Calculations on the gas-phase dissociative ionization e⁻ + AuCl(N2) → AuCl + N2⁺ + 2 e⁻ with CCSD(T)//ωB97X-D3(BJ) (remark: not checked against measurements) yield a thermochemical threshold energy at 0 K of 16.73 eV.
With binary-encounter-Bethe (BEB) theory on Hartree-Fock orbitals with an ωB97M-V threshold, we obtain for gaseous SiBr3I (name: tribromoiodosilane) (remark: not checked against measurements) a total electron-impact ionization cross section at 70 eV of 18.9 Å², a total electron-impact ionization cross section at 100 eV of 17.6 Å², a total electron-impact ionization cross section at 200 eV of 13.0 Å², a total electron-impact ionization cross section at 500 eV of 7.22 Å² and a total electron-impact ionization cross section at 1000 eV of 4.27 Å².
With rev-vdW-DF2, we obtain for the reaction Ru(cymene)(chd)* → Ru(cyclo[CH2CHCHCHCHCH])(cymene)* + H* on Ru(0001) precovered with 5.7 NH per nm² (1.59 nm² cell, chd: 1,3-cyclohexadiene, cymene: p-cymene) (remark: this method missed its lab check on clean surfaces' barriers; any barrier to entering the layer is left out) an energy of the transition state relative to the gas-phase reactant of -0.26 eV.
Calculations on the Cu_Si defect 1.6 Å beneath the Ni/Si-terminated (010) surface of NiSi (axes b < a < c) with r²SCAN+rVV10 on rescaled rev-vdW-DF2 geometries (remark: the same calculation in rev-vdW-DF2 missed its lab check on pure metals) yield a substitution energy (Cu taken from solid Cu, Si returned to solid Si) of 1.35 eV and a segregation energy (from the like site 5.0 Å deep, negative if this site is favored) of 0.04 eV.
With r²SCAN+rVV10, we obtain for a CuInP2S6-type monolayer of CuInP2S6 (at +1% biaxial strain, relaxed from a polar start, dipole pointing up) (remark: not checked against measurements) a shortest In-S distance (In with 6 neighbors) of 2.59 Å, a longest In-S distance (In with 6 neighbors) of 2.75 Å and a Cu-S distance (Cu with 3 neighbors) of 2.23 Å.
With DFT-r2SCAN, we obtain for an O atom (of a hydroxyl; neighbours In at 2.20 Å (which has 6 O), In at 2.21 Å (5 O), In at 2.36 Å (5 O); H at 0.989 Å; 0.99 Å from the defect) at interstitial H (charge -1; as a hydroxyl; nearest metals In at 2.2 Å, In at 2.4 Å, In at 2.5 Å, In at 3.0 Å and In at 3.4 Å) in amorphous In₂O₃ (a-In₂O₃) (remark: not checked against measurements; a learned potential made the glass; it may ionize in a larger cell; metals trap two of the electrons, and in HSE06 such forms are almost never as stable as charge +1; without the cell's charged background, about 0.2 eV higher per unit of positive charge; with the core hole its sign may differ) an initial-state O 1s binding-energy shift (relative to its element's mean in the defect-free film) of 0.73 eV and an initial-state O 1s binding-energy shift (relative to the same atom without the defect) of 0.51 eV.
With harmonic transition-state theory on r²SCAN+rVV10//rev-vdW-DF2, we obtain for the reaction cyclo[C(CF3)CHC(CF3)OSiO]* → SiOC(CF3)(CHC(CF3)(O))* on Ir(211) (remark: the same calculation in rev-vdW-DF2 missed its lab check on barriers) a log10 of the forward rate constant in s⁻¹ (200 °C) of 6.4, a log10 of the forward rate constant in s⁻¹ (300 °C) of 7.5, a log10 of the forward rate constant in s⁻¹ (400 °C) of 8.2 and a log10 of the backward rate constant in s⁻¹ (300 °C) of 7.0.
Calculations on slip by 1/3[1-100] on (0001) in ZnO (P63mc) (in the glide set, with 2×10²⁰ free holes per cm³) with DFT-r2SCAN (remark: not checked against measurements) yield a unstable stacking fault energy (relaxed only along the normal) of 1003 mJ/m², a fraction of the slip at the energy's maximum (relaxed only along the normal) of 0.5, a greatest restoring stress (relaxed only along the normal) of 17.53 GPa and a fault energy after the whole slip (relaxed only along the normal) of 67.8 mJ/m².
Calculations on the gas-phase ion-pair formation e⁻ + SeHEt → SeH⁻ + C2H5⁺ + e⁻ with r²SCAN-D4//ωB97X-D3(BJ) (remark: not checked against measurements) yield a thermochemical threshold energy at 0 K of 8.60 eV.
With LAK on r²SCAN geometries, we obtain for 4H-SiC (P63mc) with P on 6.25% of the Si sites (3.0×10²¹ cm⁻³) (periodic array of neutral dopants, site beside 4 C (quasi-cubic), at the undoped r2SCAN lattice, site symmetry 3m, no spin-orbit coupling) (remark: the same calculation in HSE06 missed its lab check; another form is close in energy, and other methods may prefer it) an optical effective mass of the electrons of 0.529 m_e and a unscreened plasma energy of 2.81 eV.
With DD-PBE0, we obtain for N on O's site in amorphous In-Ga-Zn oxide (In:Ga:Zn = 5:1:3) (at an O site originally bonded to Zn at 1.99 Å, In at 2.05 Å, In at 2.09 Å) (remark: a learned potential made the glass; not checked against measurements, and a related check on crystals missed; a single hole may be bound too weakly; one site in one model) a transition level below conduction band (+1/0) of 1.50 eV, a transition level below conduction band (0/-1) of 0.19 eV, a transition level above valence band (+1/0) of 1.35 eV and a transition level above valence band (0/-1) of 2.66 eV.
With rev-vdW-DF2, we obtain for CH₂C(OH)CHCO(ads) on Ni(111) (remark: this method missed its lab check on binding energies) a harmonic free energy of adsorption at 10 Pa (200 °C) of -1.01 eV, a harmonic free energy of adsorption at 10 Pa (300 °C) of -0.71 eV and a harmonic free energy of adsorption at 10 Pa (400 °C) of -0.41 eV.